{"formula": "fifth transition state in the aqueous cleavage of the Si-N bond of SiF3-NHSi(NH2)3 (a cluster model of silicon nitride) by F⁻", "case": "3 further explicit waters, etchant at 1 mol/L, associative path; at this point: Si-N breaks", "xc": "ωB97M-V/SMD//B3LYP-D4", "Wiberg bond order between the central Si and the leaving N": 0.08, "q_IAO(central Si) [e]": 2.01, "intrinsic atomic orbital (IAO) charge of the departing nitrogen [e]": -1.02}